transition-state theory on ωB97M-V//r²SCAN+rVV10 gives the etch step (*O)3Si(OH) + H2O(g) → (*O)2Si(OH)2 + *OH (H2O breaking the Si-O back bond) on amorphous SiO$_2$ slab with an areal density of 4.1 OH per nm² (1.45 nm² cell, Si site starting with 1.60, 1.63, 1.64 and 1.64 Å bonds to O) (remark: r2SCAN+rVV10 missed its lab check on barriers; a higher saddle may lie on the way; one patch of a glass that a learned potential made; one site of one small amorphous model; the surface is metastable, as it has a lower form) a common logarithm of the reaction frequency per free site in s⁻¹ at 25 °C, gas supplied at 1 Torr of -16.3, a common logarithm of the reaction frequency per free site in s⁻¹ at 250 °C, gas supplied at 1 Torr of -8.6, a common logarithm of the reaction frequency per free site in s⁻¹ at 600 °C, gas supplied at 1 Torr of -4.4, a log10 of the rate constant (s⁻¹) from the adsorbed state at 25 °C of -14.1, a log10 of the rate constant (s⁻¹) from the adsorbed state at 250 °C of -2.7 and a log10 of the rate constant (s⁻¹) from the adsorbed state at 600 °C of 3.3.